Simulation summary

## oxygen vacancy in TaN(001)/a-SiO2/TaN(001) stack (+4.0 O/nm²), 2.2 Å from the terminating plane of the electrode at interface 1, local bonding 1 Si + 1 Ta, density per area 8.0×10¹³ cm⁻²
LAK results
remark: one site in one model
electron transfer to the electrode from the defect (QTAIM/Bader), number of electrons: 0.26

## CO/NH-terminated TiN(111), NH filling the next N layer, molecularly adsorbed at 1.08 per nm²
rev-vdW-DF2 results
remark: an idealized termination; a bond of the surface opens
minimum C-N distance between adsorbate C and surface N: 1.22 angstrom